Calculated properties

Crystal, Space group, Method, Result
TaVGaC, P-6m2, DFT (r2SCAN), quadrupole coupling size (V) 1.10 MHz; highest NQR line (V) 0.235 MHz; field gradient Vzz (C) 0.22 ×10²¹ V/m²; field gradient's asymmetry (C) 0.07
WRh3, Pmmn, DFT (r2SCAN), mean Bader charge (W) 1.10 e; mean Bader charge (Rh) -0.37 e
LaYAu, Amm2, DFT (r2SCAN), "electrons per atom (filled shells, Au 5d) 9.5; band centre from the Fermi level (filled shells, Au 5d) -5.02 eV"
Pd8BiSb2, P-1, DFT (r2SCAN), plasma frequency 3.83 eV; rms Fermi velocity 5.95 ×10⁵ m/s; resistivity times mean free path 20.9 ×10⁻¹⁶ Ω m²; lowest plasma frequency 3.18 eV; highest plasma frequency 4.62 eV; resistivity times mean free path along best axis 14.3 ×10⁻¹⁶ Ω m²
Cs2GeCl4, I4/mmm, r2SCAN+rVV10, volume 33.2 Å³ per atom
Cs3Y3HfS8, R-3m, r2SCAN+rVV10 shifted to the HSE06 gap, refractive index at 589 nm (across c) 2.34; refractive index at 589 nm (along c) 2.21
KSnS4, P21/c, r2SCAN with spin–orbit coupling, valence spin splitting 0.00 meV; valence spin splitting coefficient α 0.00 eV Å; conduction spin splitting 0.00 meV; conduction spin splitting coefficient α 0.00 eV Å
KNa2BO3, Pmmn, hybrid DFT (HSE06), theoretical band gap 4.68 eV